Simulation summary

Crystal & System & Theory & Remark & Result \\
\hline
isolated Co adatom on TiN(111) with O adsorbed at full coverage on the would-be N sites of the next layer & non-reacted adsorption configuration & RPBE & the same calculation in r2SCAN+rVV10 missed its lab check; an idealized termination & E$_{bind}$ vs. free atom (> 0 if bound) 2.07 eV \\
fluorine incorporated in place of oxygen in an amorphous oxide of In, Ga and Zn in the atomic ratio 3:2:1 & O position, pre-defect bond distances (Å): 1.91 (Ga), 2.17 (In), 2.21 (In), 2.24 (Zn), E$_{C}$ − E$_{F}$ = 0, ref. ½F$_{2}$ and ½O$_{2}$ & DD-PBE0 & a learned potential made the glass; not checked against measurements; one site in one model & energy of formation for charge state +1 -0.77 eV; energy of formation for charge state -1 0.52 eV \\
reaction Ru(Me-amd)2(CO)2* + H* → Ru(Me-amd)(CO)2* + HMe-amd* on Ru(10-15) & HMe-amd: N,N'-dimethylacetamidine, Me-amd: N,N'-dimethylacetamidinate & harmonic transition-state theory on optB88-vdW//rev-vdW-DF2 & the same calculation in rev-vdW-DF2 missed its lab check on barriers; a lower path, on which other bonds change too, may exist; only an estimate, as no saddle converged; further bonds break past the saddle & log10 k$_{fwd}$ (s⁻¹ per site, unit coverages) at 200 °C 1.9; log10 k$_{fwd}$ (s⁻¹ per site, unit coverages) at 300 °C 4.0; log10 k$_{fwd}$ (s⁻¹ per site, unit coverages) at 400 °C 5.5; base-10 logarithm of the per-site reverse rate constant in s⁻¹ at 300 °C and unit coverages -6.2 \\
alpha-Al$_{2}$O$_{3}$ & hydrogen at an interstitial site, net charge +1 e & r²SCAN & - & 3rd shortest H–Al interatomic distance 2.30 angstrom; H–Al stretching force constant for the 3rd nearest Al atom 2.4 eV/Å² \\